Calculated properties

| crystal | system | method | remark | initial-state O 1s binding-energy shift (relative to its element's mean in the defect-free film) [eV] | initial-state O 1s binding-energy shift (relative to the same atom without the defect) [eV] |
|---|---|---|---|---|---|
| amorphous In-Zn oxide (In:Zn = 2:1) | O atom (bonded to 2 In and 2 Zn; 3.10 Å from the defect) at an O vacancy (charge +2; the missing O was bonded to 1 In and 3 Zn; nearest metals Zn at 1.9 Å, Zn at 2.3 Å, Zn at 2.4 Å, In at 2.5 Å and In at 3.3 Å) | r2SCAN | not checked against measurements; a learned potential made the glass; without the cell's charged background, about 0.2 eV higher per unit of positive charge; with the core hole its sign may differ | 0.08 | 0.12 |